| Crystal | Theory | Remark | Result |
|---|---|---|---|
| In0.4375Al0.3125Ga0.25P/InxAl1−xP (x = 0.25) heterojunction, strained to GaAs (001) | HSE06 + SOC | - | conduction-band offset (In0.25Al0.75P minus In0.4375Al0.3125Ga0.25P) -0.269 eV; valence-band offset (In0.4375Al0.3125Ga0.25P minus In0.25Al0.75P) 0.171 eV; calculated bandgap of In0.4375Al0.3125Ga0.25P 2.147 eV; calculated bandgap of In0.25Al0.75P 2.049 eV |
| InxAl1−xAs (x = 0.625)/GaAs1−xSbx (x = 0.625) heterojunction, strained to GaAs0.375Sb0.625 (001) | HSE06 + SOC | - | conduction-band offset (GaAs0.375Sb0.625 minus In0.625Al0.375As) 0.130 eV; valence-band offset (In0.625Al0.375As minus GaAs0.375Sb0.625) -0.633 eV; calculated bandgap of In0.625Al0.375As 1.119 eV; calculated bandgap of GaAs0.375Sb0.625 0.616 eV |
| germanium/ZnxCd1−xS (x = 0.625) heterojunction, strained to Ge (110) | HSE06 + SOC | this method failed a lab check: barrier for electrons | conduction-band offset (Zn0.625Cd0.375S minus Ge) -0.172 eV |
| SrTiO3/K0.5Na0.5Ta0.25Nb0.75O3 on Sr0.5Pb0.5TiO3(001) | a dielectric-dependent hybrid + SOC | this method failed a lab check: barrier for electrons | conduction-band offset (K0.5Na0.5Ta0.25Nb0.75O3 minus SrTiO3) -0.474 eV |
| ZnxMg1−xSe (x = 0.5625)/cadmium sulfide heterojunction, strained to MgS0.375Se0.625 (001) | HSE06 + SOC | - | conduction-band offset (CdS minus Zn0.5625Mg0.4375Se) -0.868 eV; valence-band offset (Zn0.5625Mg0.4375Se minus CdS) 0.260 eV; calculated bandgap of Zn0.5625Mg0.4375Se 2.711 eV; calculated bandgap of CdS 2.103 eV |
| BaxCa1−xSnO3 (x = 0.5)/LaxBi1−xScO3 (x = 0.5) heterojunction, strained to BaSnO3 (001) | a dielectric-dependent hybrid + SOC | this method failed a lab check: barrier for electrons | conduction-band offset (La0.5Bi0.5ScO3 minus Ba0.5Ca0.5SnO3) 1.619 eV |
| Hg0.3125Zn0.3125Cd0.375S0.1875Se0.8125/Cd0.0625Mg0.9375S0.75Te0.25 heterojunction, strained to InP (001) | HSE06 + SOC | - | conduction-band offset (Cd0.0625Mg0.9375S0.75Te0.25 minus Hg0.3125Zn0.3125Cd0.375S0.1875Se0.8125) 1.527 eV; valence-band offset (Hg0.3125Zn0.3125Cd0.375S0.1875Se0.8125 minus Cd0.0625Mg0.9375S0.75Te0.25) 0.353 eV; calculated bandgap of Hg0.3125Zn0.3125Cd0.375S0.1875Se0.8125 1.094 eV; calculated bandgap of Cd0.0625Mg0.9375S0.75Te0.25 2.974 eV |
| β-(AlxGa1−x)2O3 (x = 0.625)/β-AlInxGa1−xO3 (x = 0.25) heterojunction, strained to β-AlIn0.25Ga0.75O3 (−201) | a dielectric-dependent hybrid + SOC | - | conduction-band offset (β-AlIn0.25Ga0.75O3 minus β-Al1.25Ga0.75O3) -0.388 eV; calculated bandgap of β-Al1.25Ga0.75O3 6.416 eV; calculated bandgap of β-AlIn0.25Ga0.75O3 5.769 eV |
| Ba0.5Pb0.5Sn0.5Ti0.5O3/lanthanum scandate heterojunction, strained to Ba0.5Pb0.5Sn0.5Ti0.5O3 (001) | a dielectric-dependent hybrid + SOC | this method failed a lab check: barrier for electrons | conduction-band offset (LaScO3 minus Ba0.5Pb0.5Sn0.5Ti0.5O3) 1.834 eV |
| CaSnxGe1−xO3 (x = 0.75)/lead titanate heterojunction, strained to SrTiO3 (001) | a dielectric-dependent hybrid + SOC | this method failed a lab check: barrier for electrons | conduction-band offset (PbTiO3 minus CaSn0.75Ge0.25O3) -0.592 eV |
| ZnxMg1−xS (x = 0.0625)/In0.5625Al0.125Ga0.3125P heterojunction, strained to Ge (110) | HSE06 + SOC | this method failed a lab check: barrier for electrons | conduction-band offset (In0.5625Al0.125Ga0.3125P minus Zn0.0625Mg0.9375S) -0.344 eV |
| Hg0.1875Cd0.8125Se/Hg0.3125Cd0.6875Se on GaSb(001) | HSE06 + SOC | - | conduction-band offset (Hg0.3125Cd0.6875Se minus Hg0.1875Cd0.8125Se) -0.156 eV; valence-band offset (Hg0.1875Cd0.8125Se minus Hg0.3125Cd0.6875Se) -0.075 eV; calculated bandgap of Hg0.1875Cd0.8125Se 1.035 eV; calculated bandgap of Hg0.3125Cd0.6875Se 0.804 eV |
| In0.0625Al0.9375N/Al0.4375Ga0.5625N on GaN(0001) | HSE06 + SOC | - | conduction-band offset (Al0.4375Ga0.5625N minus In0.0625Al0.9375N) -0.448 eV; calculated bandgap of In0.0625Al0.9375N 4.718 eV; calculated bandgap of Al0.4375Ga0.5625N 4.003 eV |
| In0.75Al0.25As0.3125P0.6875/InP on InP(001) | HSE06 + SOC | - | conduction-band offset (InP minus In0.75Al0.25As0.3125P0.6875) -0.184 eV; valence-band offset (In0.75Al0.25As0.3125P0.6875 minus InP) 0.063 eV; calculated bandgap of In0.75Al0.25As0.3125P0.6875 1.506 eV; calculated bandgap of InP 1.384 eV |
| AlxGa1−xAs (x = 0.3125)/gallium arsenide heterojunction, strained to Al0.9375Ga0.0625As (001) | HSE06 + SOC | - | conduction-band offset (GaAs minus Al0.3125Ga0.6875As) -0.232 eV; valence-band offset (Al0.3125Ga0.6875As minus GaAs) -0.187 eV; calculated bandgap of Al0.3125Ga0.6875As 1.691 eV; calculated bandgap of GaAs 1.271 eV |
| strontium zirconate/lanthanum scandate heterojunction, strained to KTaO3 (001) | a dielectric-dependent hybrid + SOC | this method failed a lab check: barrier for electrons | conduction-band offset (LaScO3 minus SrZrO3) 0.862 eV |